Calculated properties

## LuSbO3 (space group R3m, No. 160)
DFT-PBEsol results
bulk modulus B: 76 GPa

## CsAgSe (space group P6_3/mmc, No. 194)
r2SCAN+D3(BJ) results
calculated E_g (direct): 0.667 eV

## W3Al (space group Pm-3n)
rSCAN results
volume per atom: 15.1 Å^3/atom

## AuIn2Sn2Sb (space group R-3m, No. 166)
PET-OMAD-S (machine-learned potential) results
formation energy from the elements: -0.04 eV/atom

## Na2GeMoN4 (space group I-4, No. 82)
optB88-vdW results
remark: doubtful: it includes the strain energy of another functional's geometry
formation energy from the elements: -0.60 eV/atom

## YInTe2 (space group Amm2, No. 38)
DFT-HSE06 results
volume per atom: 28.7 Å^3/atom

## Lu3ScHf2C4 (space group C2, No. 5)
DFT-PBEsol results
speed of sound (longitudinal, polycrystalline): 5.023 km/s
v_t (polycrystal): 3.044 km/s
Debye temperature from elastic wave velocities: 398.0 K

## Tl2CdPbBr6 (space group R3, No. 146)
DFT-HSE06 results
calculated E_g (direct): 3.487 eV

## Fe2NiPd (space group Cmmm)
EAM (force field) results
volume per atom: 12.5 Å^3/atom

## Cd2Pb2AsP2Sb (space group C2, No. 5)
PET-MAD-S 1.6 (machine-learned potential) results
frequency of the lowest Γ-point optical mode (negative values denote imaginary frequencies): 41.34 1/cm

## BaNi (space group P6_3/mmc, No. 194), at the lattice parameters of BaPt
r2SCAN+rVV10 results
calculated band gap E_g: 0.00 eV

## CsTiO6Br (space group P312, No. 149), at the lattice parameters of CsTiO6I
DFT-r2SCAN results
nearest-neighbor distance averaged over all atoms: 1.978 Å
mean bond length between the Br site and its 6 nearest neighbours: 1.814 Å

## Fe2Al3 (space group P-3m1, No. 164), at the lattice parameters of Fe2Ga3
DFT-HSE06 results
magnetic moment per atom: 0.96 Bohr magnetons per atom

## α-PbO2 (space group Pbcn), +0.5% uniaxial strain along [100]
DFT-r2SCAN results
frequency of the lowest Γ-point optical mode (negative values denote imaginary frequencies): 82.22 1/cm

## Sn2SiGeO8 (space group I-4m2, No. 119)
B3PW91 results
calculated band gap E_g: 3.83 eV

## Ba4SeTe3 (space group Pmmm)
PET-MAD-S 1.6 (machine-learned potential) results
remark: without LO-TO splitting
ω_max(Γ): 119 1/cm